* CaH$_{4}$ZnO$_{4}$, ultrathin sheet, -0.5% biaxial strain in its plane: WC ionization potential (IP) 4.37 eV
* Sn$_{4}$Se$_{4}$TeS$_{3}$, ultrathin sheet: HSE06 ionization potential (IP) 6.43 eV
* NbBiSn$_{2}$O$_{6}$, ultrathin sheet, +1.6% biaxial strain in its plane: PBEsol ionization potential (IP) 5.51 eV
* Mo$_{3}$S$_{5}$Te, ultrathin sheet: HSE06@PBE (remark: doubtful) ionization potential (IP) 5.75 eV
* InSbTe$_{3}$, ultrathin sheet, -2% uniaxial strain along a shortest lattice vector: PBEsol (remark: doubtful: the cells may differ in a second way, such as a distortion that only some of them made, so their differences needn't come from the stated change) ionization potential (IP) 4.85 eV
* ordered Hf$_{0.8}$Ti$_{0.2}$Se$_{2}$, ultrathin sheet: r2SCAN ionization potential (IP) 5.81 eV
* germanium selenide, ultrathin sheet, on the lattice of GeS: rVV10 (remark: doubtful: it relaxed to a cell whose proportions differ from the given one's by over 8%) ionization potential (IP) 4.29 eV
* BiSbSTe$_{2}$, ultrathin sheet: r2SCAN (remark: doubtful) ionization potential (IP) 5.36 eV
* MoSTe, sheet: r2SCAN (remark: doubtful) ionization potential (IP) 5.48 eV
* CuAuO$_{4}$F$_{2}$, ultrathin sheet: r2SCAN ionization potential (IP) 7.31 eV
* ordered AlSe$_{0.5}$S$_{0.5}$, ultrathin sheet: PBE (remark: doubtful) ionization potential (IP) 6.28 eV
* ZrSSe, ultrathin sheet, on the lattice of SnSSe: PBEsol+SOC ionization potential (IP) 5.81 eV